DFT results

compound, symmetry, method, mean atomic volume [A^3/atom]
Cd2HgMg2S5, R3m, hybrid DFT (HSE06), 24.5